Simulation summary

| Compound | Symmetry | System | Method | Remark | Result |
|---|---|---|---|---|---|
| TaW4N5 | P-6m2, #187 | neutral Ta-site vacancy (VTa), 40-atom supercell, referenced to the pure elements | DFT-HSE06 | doubtful: it includes the strain energy of another functional's geometry | E_form 0.48 eV |
| MnS2 | P63mc, #186 | nanosheet, 4-layer slab | MS1 | doubtful | IP 5.70 eV |
| Ba2Pd3AgSb4 | P-4m2 | neutral B interstitial, 30-atom cell | optB88-vdW | - | density of states within about 0.4 eV of the Fermi energy 0.370 states/eV per atom |
| TiTaCN(11-20) | R3m, #160 | 9.2 Å thick | optB88-vdW | - | electron work function 3.90 eV |
| TiSn3S6Te2 | P3m1, #156 | neutral S-site vacancy (VS) (site 5 of 6), 36-atom supercell, referenced to the pure elements | DFT (LDA) | doubtful: it includes the strain energy of another functional's geometry | E_form 1.62 eV |
| hexagonal close-packed Ti | - | Cr on a lattice site (CrTi), 1/36 substitution | DFT-PBEsol | - | density of states within about 0.4 eV of the Fermi energy 1.316 states/eV per atom; spin polarisation near the Fermi level 3.57 %; total magnetization of the cell 2.752 μ_B; largest local magnetic moment (spin contribution) 2.299 μ_B |
| Ir3RhAl4 | I4/mmm | (100) surface, 10.6 Å film | HSE12 | - | electron work function 5.19 eV |
| TaS2 | R-3m, #166 | vanadium-for-Ta substitution, 1/8 substitution | HSE06+D3(BJ) | doubtful | total magnetization of the cell 4 μ_B |
| Hf2Ta3 | C2/m, #12 | - | DFT-PBEsol | - | density of states within about 0.2 eV of the Fermi energy 1.269 states/eV per atom; modulus of rigidity (Hill average) 41.58 GPa; Hill-averaged Young's modulus 114.6 GPa; Voigt-Reuss-Hill Poisson ratio ν_VRH 0.378; isotropic aggregate V_P 3.675 km/s; polycrystalline shear wave velocity 1.627 km/s |
| MgCuAs | Pnma | neutral Mg vacancy (9-fold site), 48-atom cell | DFT (LDA) | - | computed HOMO-LUMO energy gap ΔE_HL 0.000 eV |
| Ge3As2P | C2/m | - | MACE-MPA-0+D3(BJ) (machine-learned potential) | - | lowest Γ-point phonon frequency excluding acoustic modes (imaginary reported as negative) 55.34 cm⁻¹ |
| γ-Ge3N4 | Fd-3m | Na substituting for Ge (6-fold site), 1 in 12 | DFT-PBEsol | doubtful | substitution energy 5.52 eV |